crystal & symmetry & system & method & remark & defect formation enthalpy ΔH_f [eV] \\
\hline
In2GaAlO6 & P-6m2, #187 & neutral antisite Ga on the In sublattice, relative to the pure elements, supercell of 30 atoms & SevenNet-l3i5 (machine-learned potential) & - & -0.34 \\
nickel disilicide & I4/mcm, #140 & neutral Si vacancy, +0.8% biaxial (001) strain, 24-atom supercell, Si-rich conditions & PET-OMat-S (machine-learned potential) & - & 0.31 \\
Al2NP & R-3m & neutral Al vacancy, 28-atom cell, from the pure elements & r2SCAN & - & -1.69 \\
AlBNAs & Cm, #8 & neutral antisite Al on the As sublattice, biaxially strained by -1.5% in the (10-10) plane (ordered-cell indices), supercell of 36 atoms, chemical potentials of the pure elements & PBE & doubtful: it includes the strain energy of another functional's geometry & 2.43 \\
rock-salt YBi & Fm-3m & neutral H interstitial, 32-atom cell, Y-rich & r²SCAN+SOC & doubtful: it includes the strain energy of another functional's geometry & 0.73 \\
Mo2S2TeSe & P3m1, #156 & neutral Se vacancy (site 2 of 2), relative to the pure elements, supercell of 36 atoms & MACE-MPA-0 (machine-learned potential) & doubtful: it includes the strain energy of another functional's geometry & 2.32 \\
RuIn2 & Fddd, #70 & neutral Ru vacancy, 24-atom supercell, In-rich conditions & r2SCAN & doubtful: it includes the strain energy of another functional's geometry & 0.93 \\
willemite-II silicon nitride & I-43d, #220 & neutral N vacancy, 28-atom supercell, Si-rich conditions & PBEsol & - & 3.37 \\
SiO2 & Pna21 & neutral Li interstitial, 24-atom cell, Si-rich & r2SCAN & doubtful: it includes the strain energy of another functional's geometry & 1.68 \\
ScAlN2 & Pna21 & neutral Al vacancy, 32-atom cell, from the pure elements & SevenNet-0 (machine-learned potential) & - & 8.47 \\
SnGe3 & P3m1, #156 & neutral native Ge interstitial, 36-atom supercell, Sn-rich conditions & revTPSS & doubtful: it includes the strain energy of another functional's geometry & 0.28 \\
AlInGa2O6 & R3, #146 & neutral O vacancy (site 1 of 2), relative to the pure elements, supercell of 40 atoms & SevenNet-0+D3(BJ) (machine-learned potential) & - & 4.39 \\
β-germanium nitride & - & neutral Cu interstitial defect, 28-atom supercell, N-rich conditions & SevenNet-0 (machine-learned potential) & - & 2.26 \\
Zn3In2S6 & P3m1 & neutral In vacancy (6-fold site), 33-atom cell, from the pure elements & optB88-vdW & doubtful: it includes the strain energy of another functional's geometry & 4.44 \\
Cd2SiGeAs4 & I-4 & neutral Ge vacancy, 32-atom cell, from the pure elements & PBEsol+D3(BJ) & doubtful: it includes the strain energy of another functional's geometry & 3.17 \\
TaMoS3Se & P3m1 & neutral S-on-Ta antisite, 24-atom cell, from the pure elements & PET-OMat-S (machine-learned potential) & doubtful: it includes the strain energy of another functional's geometry & 4.82 \\
Si3CGe2 & P3m1, #156 & neutral antisite C on the Si sublattice (next to 1 C), relative to the pure elements, supercell of 24 atoms & PBEsol & - & 1.33 \\
GeSi5 & P3m1, #156 & neutral Si vacancy (site 3 of 10), 48-atom supercell, Si-rich conditions & PET-OMat-S (machine-learned potential) & - & 3.21 \\
B1 lead telluride & - & neutral Te vacancy, 32-atom supercell, Te-rich conditions & SevenNet-l3i5 (machine-learned potential) & - & 1.54 \\
RbMg2AsSe & I-4m2, #119 & neutral As vacancy, biaxially strained by -1% in the (001) plane (ordered-cell indices), supercell of 25 atoms, chemical potentials of the pure elements & MACE-MPA-0 (machine-learned potential) & - & 2.77 \\
SnGe3Si2N8 & R3m, #160 & neutral antisite Sn on the Si sublattice (4-fold site), relative to the pure elements, supercell of 28 atoms & PBEsol & - & 2.30 \\
SnSi4C5 & I-4m2, #119 & neutral native Sn interstitial, relative to the pure elements, supercell of 50 atoms & PET-OMat-S (machine-learned potential) & - & 10.06 \\
Cd3Hg2S3Se2 & R3m, #160 & neutral antisite Hg on the Se sublattice (next to 4 Hg), relative to the pure elements, supercell of 40 atoms & r²SCAN+D3(BJ)-ATM & - & 2.07 \\
YPtBi & F-43m & neutral Bi interstitial, 24-atom cell, from the pure elements & r2SCAN & doubtful & 4.36 \\